First-principles data

We ran r²SCAN on Y2Zr3Ni2 (C2/m) and found that its unscreened Drude plasma frequency ħω_p is 2.89 eV, its minimum unscreened ħω_p over polarizations is 2.20 eV, its lowest plasmon energy is 13.90 eV, its −Re(ε)/Im(ε) at a wavelength of 633 nm is 0.05, its solar absorptivity of the opaque material is 41 % and its visible transmittance T_vis at a film thickness of 10 nm is 23 %. When orthorhombic AgAuZn14 (Amm2) is calculated with r²SCAN, the unscreened Drude plasma frequency ħω_p is 7.21 eV, the minimum unscreened ħω_p over polarizations is 7.08 eV, the lowest plasmon energy is 11.38 eV, the −Re(ε)/Im(ε) at a wavelength of 633 nm is 0.93, the solar absorptivity of the opaque material is 19 % and the visible transmittance T_vis at a film thickness of 10 nm is 9 %. When Ni2CuB (C2/m) is calculated with r²SCAN, the unscreened Drude plasma frequency ħω_p is 4.72 eV, the minimum unscreened ħω_p over polarizations is 3.79 eV, the lowest plasmon energy is 13.95 eV, the −Re(ε)/Im(ε) at a wavelength of 633 nm is 0.60, the solar absorptivity of the opaque material is 36 % and the visible transmittance T_vis at a film thickness of 10 nm is 29 %. When white tin (tin) is calculated with r²SCAN, the unscreened Drude plasma frequency ħω_p is 9.06 eV, the minimum unscreened ħω_p over polarizations is 8.52 eV, the lowest plasmon energy is 13.77 eV, the −Re(ε)/Im(ε) at a wavelength of 633 nm is 1.2, the solar absorptivity of the opaque material is 17 % and the visible transmittance T_vis at a film thickness of 10 nm is 12 %. We ran r²SCAN on MgGaF6 (Fm-3m) and found that its unscreened Drude plasma frequency ħω_p is 1.55 eV, its lowest plasmon energy is 1.58 eV, its above-plasmon transparency window width is 10.75 eV, its solar absorptivity of the opaque material is 80 %, its visible transmittance T_vis at a film thickness of 10 nm is 100 % and its average interband dielectric loss factor ε″ over the 800–2500 nm band is 0.83. When La4AuGa12 (Im-3m) is calculated with r²SCAN, the unscreened Drude plasma frequency ħω_p is 3.92 eV, the lowest plasmon energy is 13.42 eV, the −Re(ε)/Im(ε) at a wavelength of 633 nm is 0.47, the solar absorptivity of the opaque material is 31 %, the visible transmittance T_vis at a film thickness of 10 nm is 16 % and the average interband dielectric loss factor ε″ over the 800–2500 nm band is 59. We ran r²SCAN on orthorhombic AgCa2GeSi2 (Fmmm) and found that its unscreened Drude plasma frequency ħω_p is 1.96 eV, its minimum unscreened ħω_p over polarizations is 1.65 eV, its lowest plasmon energy is 13.29 eV, its solar absorptivity of the opaque material is 57 %, its visible transmittance T_vis at a film thickness of 10 nm is 23 % and its spectral extent of optical hyperbolicity is 0.00 eV. When cubic Ba2Ca6Rh (Fm-3m) is calculated with r²SCAN, the unscreened Drude plasma frequency ħω_p is 2.35 eV, the lowest plasmon energy is 4.47 eV, the above-plasmon transparency window width is 0.00 eV, the −Re(ε)/Im(ε) at a wavelength of 633 nm is 0.35, the solar absorptivity of the opaque material is 40 % and the visible transmittance T_vis at a film thickness of 10 nm is 46 %. We ran r²SCAN on tetragonal B4Re4Y (P4_2/nmc) and found that its unscreened Drude plasma frequency ħω_p is 3.41 eV, its minimum unscreened ħω_p over polarizations is 1.95 eV, its lowest plasmon energy is 22.08 eV, its solar absorptivity of the opaque material is 39 %, its visible transmittance T_vis at a film thickness of 10 nm is 21 % and its spectral extent of optical hyperbolicity is 0.00 eV. We ran r²SCAN on rhombohedral Co3Ni3Se8 (R-3m) and found that its unscreened Drude plasma frequency ħω_p is 2.89 eV, its lowest plasmon energy is 20.95 eV, its solar absorptivity of the opaque material is 46 %, its visible transmittance T_vis at a film thickness of 10 nm is 25 %, its spectral extent of optical hyperbolicity is 0.00 eV and its average interband dielectric loss factor ε″ over the 800–2500 nm band is 30. We ran r²SCAN on cubic AgCuLaY (F-43m) and found that its unscreened Drude plasma frequency ħω_p is 4.77 eV, its lowest plasmon energy is 4.98 eV, its above-plasmon transparency window width is 0.00 eV, its −Re(ε)/Im(ε) at a wavelength of 633 nm is 0.59, its solar absorptivity of the opaque material is 41 % and its visible transmittance T_vis at a film thickness of 10 nm is 49 %. When Nb3CrRu2 (Cmmm) is calculated with r²SCAN, the unscreened Drude plasma frequency ħω_p is 3.96 eV, the minimum unscreened ħω_p over polarizations is 3.72 eV, the lowest plasmon energy is 10.72 eV, the solar absorptivity of the opaque material is 38 %, the visible transmittance T_vis at a film thickness of 10 nm is 11 % and the spectral extent of optical hyperbolicity is 0.00 eV. We ran r²SCAN on B2 ErZn and found that its unscreened Drude plasma frequency ħω_p is 4.65 eV, its lowest plasmon energy is 13.22 eV, its solar absorptivity of the opaque material is 47 %, its visible transmittance T_vis at a film thickness of 10 nm is 25 % and its average interband dielectric loss factor ε″ over the 800–2500 nm band is 14. When Y5BiSb4 (R-3m) is calculated with r2SCAN+rVV10, the unscreened Drude plasma frequency ħω_p is 2.20 eV, the minimum unscreened ħω_p over polarizations is 2.11 eV, the lowest plasmon energy is 14.96 eV, the solar absorptivity of the opaque material is 60 %, the visible transmittance T_vis at a film thickness of 10 nm is 35 % and the spectral extent of optical hyperbolicity is 0.00 eV. We ran r²SCAN on monoclinic Cu5P (C2/m) and found that its unscreened Drude plasma frequency ħω_p is 6.35 eV, its minimum unscreened ħω_p over polarizations is 5.46 eV, its lowest plasmon energy is 16.94 eV, its −Re(ε)/Im(ε) at a wavelength of 633 nm is 0.54, its solar absorptivity of the opaque material is 32 % and its visible transmittance T_vis at a film thickness of 10 nm is 22 %. When trigonal F6Hg3P (P-31m) is calculated with r²SCAN, the unscreened Drude plasma frequency ħω_p is 5.82 eV, the minimum unscreened ħω_p over polarizations is 0.08 eV, the lowest plasmon energy is 4.71 eV, the above-plasmon transparency window width is 3.48 eV, the −Re(ε)/Im(ε) at a wavelength of 633 nm is 9.3 and the solar absorptivity of the opaque material is 35 %. We ran r2SCAN+rVV10 on Ba2PdAg3Bi4 (P-4m2) and found that its unscreened Drude plasma frequency ħω_p is 3.94 eV, its minimum unscreened ħω_p over polarizations is 2.47 eV, its lowest plasmon energy is 10.68 eV, its solar absorptivity of the opaque material is 46 %, its visible transmittance T_vis at a film thickness of 10 nm is 33 % and its spectral extent of optical hyperbolicity is 0.00 eV. We ran r²SCAN on monoclinic C5Ti5V (C2/m) and found that its unscreened Drude plasma frequency ħω_p is 3.26 eV, its minimum unscreened ħω_p over polarizations is 3.19 eV, its lowest plasmon energy is 12.24 eV, its solar absorptivity of the opaque material is 48 %, its visible transmittance T_vis at a film thickness of 10 nm is 27 % and its spectral extent of optical hyperbolicity is 0.00 eV. When tetragonal CuGa3La2Rh4 (P-4m2) is calculated with r²SCAN, the unscreened Drude plasma frequency ħω_p is 3.04 eV, the minimum unscreened ħω_p over polarizations is 2.04 eV, the lowest plasmon energy is 13.02 eV, the −Re(ε)/Im(ε) at a wavelength of 633 nm is 0.06, the solar absorptivity of the opaque material is 41 % and the visible transmittance T_vis at a film thickness of 10 nm is 22 %. We ran r²SCAN on trigonal Al3Co4Ti2 (P-3m1) and found that its unscreened Drude plasma frequency ħω_p is 2.80 eV, its minimum unscreened ħω_p over polarizations is 2.63 eV, its lowest plasmon energy is 17.19 eV, its solar absorptivity of the opaque material is 49 %, its visible transmittance T_vis at a film thickness of 10 nm is 16 % and its spectral extent of optical hyperbolicity is 0.00 eV. When hexagonal MnRhSi (P-62m) is calculated with r²SCAN, the unscreened Drude plasma frequency ħω_p is 3.59 eV, the minimum unscreened ħω_p over polarizations is 2.46 eV, the lowest plasmon energy is 19.56 eV, the solar absorptivity of the opaque material is 47 %, the visible transmittance T_vis at a film thickness of 10 nm is 26 % and the spectral extent of optical hyperbolicity is 0.22 eV. We ran r²SCAN on orthorhombic AgBaZn2 (Pmmn) and found that its unscreened Drude plasma frequency ħω_p is 4.55 eV, its minimum unscreened ħω_p over polarizations is 2.34 eV, its lowest plasmon energy is 8.07 eV, its −Re(ε)/Im(ε) at a wavelength of 633 nm is 0.64, its solar absorptivity of the opaque material is 35 % and its visible transmittance T_vis at a film thickness of 10 nm is 39 %. When β-antimony telluride is calculated with r2SCAN+rVV10, the unscreened Drude plasma frequency ħω_p is 5.87 eV, the minimum unscreened ħω_p over polarizations is 1.19 eV, the lowest plasmon energy is 5.98 eV, the −Re(ε)/Im(ε) at a wavelength of 633 nm is 0.57, the solar absorptivity of the opaque material is 21 % and the visible transmittance T_vis at a film thickness of 10 nm is 12 %. We ran r²SCAN on tetragonal NbPd12Sn3 (P4/mmm) and found that its unscreened Drude plasma frequency ħω_p is 2.19 eV, its minimum unscreened ħω_p over polarizations is 1.25 eV, its −Re(ε)/Im(ε) at a wavelength of 633 nm is 0.12, its solar absorptivity of the opaque material is 37 %, its visible transmittance T_vis at a film thickness of 10 nm is 14 % and its spectral extent of optical hyperbolicity is 0.00 eV. We ran r²SCAN on monoclinic InPdSr (C2/m) and found that its unscreened Drude plasma frequency ħω_p is 4.08 eV, its minimum unscreened ħω_p over polarizations is 2.55 eV, its lowest plasmon energy is 10.25 eV, its −Re(ε)/Im(ε) at a wavelength of 633 nm is 0.96, its solar absorptivity of the opaque material is 36 % and its visible transmittance T_vis at a film thickness of 10 nm is 42 %. When tetragonal Hf5In3 (P4/mmm) is calculated with r²SCAN, the unscreened Drude plasma frequency ħω_p is 3.95 eV, the minimum unscreened ħω_p over polarizations is 2.60 eV, the lowest plasmon energy is 14.63 eV, the solar absorptivity of the opaque material is 46 %, the visible transmittance T_vis at a film thickness of 10 nm is 21 % and the spectral extent of optical hyperbolicity is 0.00 eV. When orthorhombic Bi2InSr2 (Cmc2_1) is calculated with r2SCAN+rVV10, the unscreened Drude plasma frequency ħω_p is 2.75 eV, the minimum unscreened ħω_p over polarizations is 0.74 eV, the lowest plasmon energy is 11.01 eV, the solar absorptivity of the opaque material is 55 %, the visible transmittance T_vis at a film thickness of 10 nm is 25 % and the spectral extent of optical hyperbolicity is 0.48 eV. When BaTi8S16 (P-3m1) is calculated with r2SCAN+rVV10, the unscreened Drude plasma frequency ħω_p is 2.05 eV, the minimum unscreened ħω_p over polarizations is 0.17 eV, the lowest plasmon energy is 0.65 eV, the above-plasmon transparency window width is 0.11 eV, the solar absorptivity of the opaque material is 67 % and the visible transmittance T_vis at a film thickness of 10 nm is 44 %. We ran r2SCAN+rVV10 on La4Bi2PN2 (C2/m) and found that its unscreened Drude plasma frequency ħω_p is 2.19 eV, its minimum unscreened ħω_p over polarizations is 0.65 eV, its lowest plasmon energy is 12.41 eV, its solar absorptivity of the opaque material is 67 %, its visible transmittance T_vis at a film thickness of 10 nm is 53 % and its spectral extent of optical hyperbolicity is 0.64 eV. When Sr2Mg4GaSn3 (P-4m2) is calculated with r²SCAN, the unscreened Drude plasma frequency ħω_p is 3.95 eV, the minimum unscreened ħω_p over polarizations is 0.93 eV, the lowest plasmon energy is 11.71 eV, the solar absorptivity of the opaque material is 48 %, the visible transmittance T_vis at a film thickness of 10 nm is 24 % and the spectral extent of optical hyperbolicity is 0.59 eV. When orthorhombic AgBa4Pt3 (Pmm2) is calculated with r²SCAN, the unscreened Drude plasma frequency ħω_p is 2.94 eV, the minimum unscreened ħω_p over polarizations is 2.42 eV, the lowest plasmon energy is 8.58 eV, the solar absorptivity of the opaque material is 57 %, the visible transmittance T_vis at a film thickness of 10 nm is 36 % and the spectral extent of optical hyperbolicity is 0.00 eV. We ran r²SCAN on tetragonal Pd12Sb3Sn (P4/mmm) and found that its unscreened Drude plasma frequency ħω_p is 3.88 eV, its minimum unscreened ħω_p over polarizations is 3.48 eV, its lowest plasmon energy is 13.93 eV, its −Re(ε)/Im(ε) at a wavelength of 633 nm is 0.21, its solar absorptivity of the opaque material is 38 % and its visible transmittance T_vis at a film thickness of 10 nm is 17 %.